| Formula | Symmetry | System | Method | Remark | Result |
|---|---|---|---|---|---|
| Ti3Co3Ge2Si | P-6 | - | SevenNet-0 (machine-learned potential) | without LO-TO splitting | highest optical phonon frequency at Γ 354 cm-1 |
| GeSi$_2$ | P3m1 | - | HSE03 | - | computed bandgap energy 0.78 eV |
| Au2Ag3In3 | Pmm2 | - | vdW-DF-cx | - | computed bandgap energy 0.00 eV |
| ordered Rb$_{0.5}$Na$_{0.5}$HO | Pm | under uniaxial strain of -3% in the [001] direction | GW (G₀W₀@PBE) | - | computed direct gap E$_g$,dir 5.266 eV |
| AuCdSn2 | P-6m2 | +2.4% uniaxial strain along [11-20] | PBE | - | average DOS within approximately ±0.2 eV of the Fermi level 0.461 states/eV per atom; total energy per atom referenced to zero strain 1.559 meV/atom; σ (uniaxial, tension positive) 0.643 GPa |
| InAl$_2$N$_3$ | P3m1 | - | PBE0@PBE | - | computed direct gap E$_g$,dir 2.967 eV |
| strontium aluminum tantalate | P4/mmm | +1% (001) biaxial strain | PBE | doubtful | conduction-band effective mass 0.44 m₀ |
| TiSn3S4Te4 | C2/m | - | LDA | doubtful: it includes the strain energy of another functional's geometry | enthalpy of formation -0.46 eV per atom |
| Ga3BSb4 | P3m1 | - | PBEsol | doubtful | average DOS within approximately ±0.2 eV of the Fermi level 0.070 states/eV per atom |
| La$_2$YLuO$_6$ | Pm | - | PBE | doubtful | harmonic average of the effective mass of holes over crystal directions 6.880 m₀ |
| ZrSi2O6 | C222 | at 2 GPa | HSE06@PBE | - | computed bandgap energy 6.83 eV |
| MnZnO2 | Pmc21 | -3% biaxial strain in the (001) plane, other dimensions held | PBE | - | net magnetization 1.25 μB per atom |
| AuHg$_3$O$_2$ | Pmma | cell parameters taken from TlHg$_3$O$_2$ | PBE+D3 | - | average DOS within approximately ±0.4 eV of the Fermi level 0.427 states/eV per atom |
| Zn3O2S | Imm2 | at 3 GPa | PET-OMAD-S (machine-learned potential) | - | volume per atom 13.6 A^3/atom |
| CaBGeP | P4/nmm | - | MACE-MPA-0 (machine-learned potential) | - | elastic modulus C$_{44}$ 17.23 GPa |
| CdZnTe2 | P-4m2 | +1.6% uniaxial strain along [001], other dimensions held | HSE06@PBE | - | computed direct gap E$_g$,dir 1.369 eV |